Calculated properties

diffusion of the pair of substitutional B and a vacancy on Si sites along the Σ3 (111)[1-10] symmetric tilt grain boundary in fluorite NiSi2
functional: RPBE
remark: not checked against measurements
diffusion barrier along [1-10]: 1.34 eV
diffusion barrier along [11-2]: 1.34 eV
minimum migration barrier over directions, relative to the bulk value: 0.00 eV
migration barrier in the easiest direction minus the bulk's, plus the segregation energy: 0.45 eV

hydroxylated (0001) surface of wurtzite ZnO with 5.6 bridging OH groups per nm², C atom (in C2H5; bonded to 3 H and C) of reacted AlEt3 (split into C4H10Al (on O) and C2H5 (on Zn)), coverage 0.92 per nm²
functional: r2SCAN ΔSCF on r2SCAN+rVV10 geometries
remark: not checked against measurements; the slab has an unscreened polarization field; other products may be lower
C 1s BE shift from gas-phase Et3Al (reference atom: C bonded to 3 H and C): -2.73 eV
initial-state component of the C 1s core-level binding energy shift, referenced to C bonded to 3 H and C in isolated gas-phase AlEt3: -1.26 eV
ΔEFS(C 1s) relative to C bonded to 3 H and C in gaseous Al(C2H5)3: -1.47 eV

the gas-phase silylation MoO2Br2 + Si2Cl6 → MoO2(SiCl3)Br + SiBrCl3
functional: ωB97X-D3(BJ)
activation entropy at 298 K and 1 bar relative to the separated reactants on the singlet surface: -201.1 J/(mol K)
ZPVE term in the enthalpy barrier for the singlet channel with respect to infinitely separated reactants: 1.9 kJ mol⁻¹

wurtzite gallium nitride (P63mc), hydrogen-fluorine pair (H_i–F_N), net spin 0 μB at charge +3 and 1 μB at charge +2
functional: DFT-HSE06
remark: one charge is never the lowest (negative U); the pair isn't bound at some charges; one vibration describes it poorly; such barriers missed their lab check, and real ones can be far lower
classical thermal barrier for hole capture from the 1D configuration-coordinate model, starting charge state +2: 0.48 eV

amorphous InGaZnO4 (cooled at 270 K/ps), O atom (bonded to 1 Ga and 3 Zn; 2.44 Å from the defect) at interstitial H (charge +1; as a hydroxyl; nearest metals Zn at 2.3 Å, Zn at 2.6 Å, In at 2.7 Å, Ga at 2.7 Å and Zn at 2.7 Å)
functional: DFT-r2SCAN
remark: not checked against measurements; a learned potential made the glass; without the cell's charged background, about 0.2 eV higher per unit of positive charge; with the core hole its sign may differ
O 1s binding energy shift in the initial-state approximation, relative to the O mean in the pristine film: -0.06 eV
O 1s BE shift (initial state only, same atom, defective minus pristine): -0.22 eV

interstitial O in amorphous Ga-Zn oxide (Ga:Zn = 1:2), at a site where it rests at charge 0 as a peroxide ion, with O bonded to Ga at 1.97 Å, Zn at 2.29 Å, and O bonded to Zn at 2.05 Å, Ga at 2.11 Å, Zn at 2.21 Å
functional: DFT-r2SCAN
remark: a learned potential made the glass; not checked against measurements, and a related check on crystals missed; one site in one model
E(0/2−) - E_VBM: 0.72 eV

hexagonal silicon carbide (P63mc), Si-site Sc at an a-type TED, 4H polytype, Burgers vector 1/3⟨11-20⟩, line along [0001], glide plane (1-100), lowest core structure found, one defect per 10.1 Å of line
functional: DFT-r2SCAN
remark: this method missed its lab check in Si; may not be converged with the cell's size; a better reconstructed core would probably bind less
Eb to the dislocation (Eb > 0 attractive), EF − E_VBM = 0.69 eV: 4.09 eV
Eb to the dislocation (Eb > 0 attractive), EF − E_VBM = 1.38 eV: 4.04 eV

bare Al(111) surface, F atom (bonded to 2 Al of the surface) of reacted NF3 (split into N (on Al) and 3 × F (on Al)), coverage 0.91 per nm²
functional: PBEsol ΔSCF on r2SCAN+rVV10 geometries
remark: not checked against measurements; other products may be lower
BE(F 1s) + Φ(adsorbate-free surface) − BE(F 1s, F bonded to N in NF3 gas): -4.67 eV

Si• with Ge, O and Si back bonds near the interface of HfO2/SiO2 on Si0.75Ge0.25(001) coherently strained to Si, 0.6 Å into the Si0.75Ge0.25 from interface 1, the upper (001) face of Si0.75Ge0.25 against SiO2, total charge 0, reaction: Si-H + H2S → Si-SH + H2
functional: r2SCAN+rVV10 + transition-state theory with a kT/h prefactor
remark: one path at one site in one model; an end point may not be fully relaxed; the products have a lower arrangement; not checked against measurements
base-10 logarithm of the reverse rate constant (s⁻¹) including zero-point energy at 125 °C: -15.5
base-10 logarithm of the reverse rate constant (s⁻¹) including zero-point energy at 400 °C: -3.7

gaseous InBr3(thf), name: tribromo(tetrahydrofuran)indium
functional: binary-encounter-Bethe (BEB) theory on Hartree-Fock orbitals with an ωB97M-V threshold
remark: this method missed its lab check
peak electron-impact total ionization cross section (TICS): 26.0 Å²

N-on-O substitution near the SiO2/polar Al0.25Ga0.75N interfaces, 2.5 Å into the amorphous SiO2 from interface 2, the N face, (000-1), of Al0.25Ga0.75N against SiO2, at a site bonded to 2 Si
functional: DFT-HSE06
remark: one site in one model; includes a wider rearrangement of the stack; not converged with the cell's size; this method missed its lab check
thermodynamic transition level ε(+2/+1) relative to the valence band maximum of amorphous SiO2: 1.76 eV
Ec − E(+2/+1), amorphous SiO2: 5.71 eV

subsurface interstitial N under the Al-terminated NiAl(100) surface, 1.5 N atoms/nm², most stable site up to 2.15 Å deep
functional: RPBE on rescaled rev-vdW-DF2 geometries
remark: the same calculation in rev-vdW-DF2 missed its lab check on pure metals; the clean slab may be magnetic
nitrogen absorption energy (gas reference: NH3 minus 3/2 H2, negative for exothermic uptake): 1.98 eV

TaB2 (P6/mmm), Hf migration by the vacancy mechanism, on Ta's site, paired with a vacancy of Ta
functional: optB86b-vdW on r2SCAN geometries
remark: not checked against measurements
solute–vacancy binding energy (positive = attractive): 0.00 eV

monoclinic zirconia, nickel dopant on a zirconium site, net spin 2 μB at charge -2 and 1 μB at charge -3
functional: DD-r2SCAN
remark: such values missed their lab check
vertical optical transition energy for electron ionization at q = -3: 1.68 eV

cubic indium phosphide (F-43m), Te_P substitutional defect at a 90° Shockley partial with In core, Burgers vector 1/6⟨112⟩, line along ⟨110⟩, glide plane (111), core structure: glide set, with the double-period reconstruction, one defect per 16.7 Å of line
functional: HSE06 on r2SCAN geometries
remark: the same calculation in r2SCAN missed its lab check in Si; includes the potential of a charged line, which depends on the cell
Eb to the dislocation (Eb > 0 attractive), EF − E_VBM = 0.82 eV: 0.56 eV
Eb to the dislocation (Eb > 0 attractive), EF − E_VBM = 1.35 eV: 0.56 eV

elementary step Si3H8* → SiH3SiH2SiH2* + H* on NiSi(111) (Ni/Si termination, CH2CHCH2 precoverage 1.7 nm⁻²), 1.16 nm² cell
functional: RPBE//rev-vdW-DF2
remark: not checked against measurements
reaction energy for separately adsorbed reactants and products: -1.12 eV

amorphous CaMgSi2O6 network, reaction Ca-O + H2 → Ca-H + H-O of one molecule with one Ca-O bond, at one 2.24 Å bond picked for a low transition state, with the attacked Ca bonded to 5 O, and the leaving O to 1 Si, 1 Mg and 1 Ca at angles of 99° and 107° to the bond
functional: transition-state theory on r2SCAN+rVV10
remark: not checked against measurements; a learned potential made the glass; other bonds change too; the search is unsure in glasses with a metal; the attacked bond doesn't fully break; no tunnelling or back reaction
base-10 logarithm of the unimolecular rate constant in s⁻¹ for reaction of the pre-reactive complex at 400 °C: 4.0
lg r at 400 °C (reaction frequency r per bond in s⁻¹, gas uptake equilibrated at 1 bar): -2.6
base-10 logarithm of the unimolecular rate constant in s⁻¹ for reaction of the pre-reactive complex at 900 °C: 7.5
lg r at 900 °C (reaction frequency r per bond in s⁻¹, gas uptake equilibrated at 1 bar): 1.3

cubic Mg3CdTe4 (P-43m), arsenic interstitial, an ordered alloy, with the pure elements as reservoirs
functional: DFT-HSE06
remark: a lower state may be missing; not checked against measurements
ΔHf (EF = E_VBM + Eg/2): 2.56 eV
favored charge state for the Fermi level at the gap center: 1 e
E_form at the VBM (q = +1): 1.18 eV
E_form at the VBM (q = -1): 4.03 eV

the intermediate in the aqueous cleavage of the Si-O bond of Si(CH3)(OH)2-OSiH3 (a cluster model of a low-k organosilicate) by HF, no further explicit waters, etchant at 1 mol/L, associative path; at this point: adduct
functional: B3LYP-D4/C-PCM
length of the Si–O bond to the leaving group: 1.728 angstrom
Si–F distance to the incoming group: 1.711 angstrom
angle subtended at the central atom by the added group and the leaving group: 162 °

Zr at the coincidence interface of Mo(110) with β-Si3N4(0001), one solute atom per 1.05 nm², matched at 15:2 surface cells, rotated by 19.5°, Si3N4 strained by 3.6% and 1.5%
functional: DFT-PBEsol
remark: the same calculation in r2SCAN missed its lab check; an idealized interface, with no sites tried inside the Si3N4; the fracture surfaces are metastable
Rice-Wang change in work of separation per solute atom, solute on the Mo fracture surface (negative if embrittling): 0.39 eV

rock salt GaN with Be on 4.17% of the cation sites and Sn on 4.17% of the cation sites, stress-free, one quasi-random Ga44Be2Sn2N48 cell
functional: r2SCAN+rVV10
volume per cation: 18.88 Å^3

α-cristobalite SiO2(101) with 4.9 single silanols per nm², reaction O-H* + Mg(EtCp)2 → O-Mg(EtCp)* + EtCpH (first ligand exchange), 1.63 nm² cell
functional: HSE06-D3(BJ)//r2SCAN+rVV10 with a ωB97M-V cluster correction
remark: not checked against measurements; a ligand has slipped in that state
energy of adsorption of the unreacted species (exothermic taken as negative): -1.07 eV

the reaction CH2CHC* → CHCHC* + H* on Al-terminated D023-ZrAl3(110)
functional: optB88-vdW//rev-vdW-DF2
remark: the same calculation in rev-vdW-DF2 missed its lab check
activation energy from the adsorbed reactant: 1.34 eV

R3m phase of InGaZnO4 with germanium impurities occupying 4% of the zinc lattice sites (4.9×10²⁰ per cm³), crystal with Ga and Zn in separate layers, periodic array of neutral dopants, at the undoped r2SCAN lattice, no spin-orbit coupling
functional: LAK on r2SCAN geometries
remark: not checked against measurements
EV(doped) − EV(undoped) with the host cores aligned: -0.022 eV
valence-band-edge spectral weight after doping: 85 %
Ge character of the VBM: 0.0 %
shift of the conduction band minimum on doping, referenced to the host atomic cores: -0.067 eV
Bloch character retained by the conduction band edge: 98 %
Ge character at the bottom of the conduction band: 0.9 %